DFT results

r2SCAN meta-GGA predicts that ordered In-for-Ga substitution (1 per 4 Ga sites) in gallium nitride (P63mc) (B4 parent lattice, cell formula Ga3InN4, cell symmetry P3m1, total charge 0, complete (0001) planes of In, [0001] tensile test under uniaxial stress conditions) has a shortest In-N distance (among the unstrained crystal's neighbours, at the highest stress) of 2.12 Å, a longest In-N distance (among the unstrained crystal's neighbours, at the highest stress) of 2.56 Å, a shortest Ga-N distance (among the unstrained crystal's neighbours, at the highest stress) of 1.98 Å and a longest Ga-N distance (among the unstrained crystal's neighbours, at the highest stress) of 2.21 Å.

PBE0-D3(BJ) gives gaseous In(NEt2)3 a shortest In-N distance (centre to ligand) of 2.035 Å, a longest In-N distance (centre to ligand) of 2.055 Å, an intrinsic atomic orbital charge on the central In of 0.97 e and a Bader charge on the central In of 1.59 e.

PBE0-D3(BJ) gives gaseous In(NHtBu)3 a shortest In-N distance (centre to ligand) of 2.026 Å, a longest In-N distance (centre to ligand) of 2.037 Å, an intrinsic atomic orbital charge on the central In of 1.01 e and a Bader charge on the central In of 1.60 e.